crystal, symmetry, system, functional, remark, formation energy [eV]
monoclinic Sb4O5Br2, #14, "neutral Br vacancy defect (Vac_Br), 44-atom supercell, referenced to the pure elements", HSE, doubtful: it includes the strain energy of another functional's geometry, 2.51